Computed values

Calculations on tetragonal Pd2Pt9In (P4/mmm) with r²SCAN yield a free-carrier plasma frequency of 4.84 eV, a vF,rms of 3.24 ×10⁵ m/s, a figure of merit ρ0λ of 8.08 ×10⁻¹⁶ Ω m², a lowest free-carrier plasma energy of 3.72 eV, a maximum plasma energy ħω_p of 5.31 eV and an electrical resistivity times electron mean free path (ρ·λ) for transport along the best axis of 6.99 ×10⁻¹⁶ Ω m².

With r²SCAN, we obtain for IrCu (P4/nmm) a volume of 13.0 A^3/atom.

Calculations on tetragonal FeCo5 (P4/mmm) with r²SCAN yield a free-carrier plasma frequency of 7.18 eV, a vF,rms of 5.95 ×10⁵ m/s, a figure of merit ρ0λ of 7.32 ×10⁻¹⁶ Ω m², a lowest free-carrier plasma energy of 6.72 eV, a maximum plasma energy ħω_p of 7.40 eV and an electrical resistivity times electron mean free path (ρ·λ) for transport along the best axis of 6.40 ×10⁻¹⁶ Ω m².

With r²SCAN, we obtain for orthorhombic Ta2NbMoB4 (Amm2) a C11 of 581 GPa, a C12 of 185 GPa, a C13 of 147 GPa, a C22 of 523 GPa, a C23 of 172 GPa and a C33 of 580 GPa.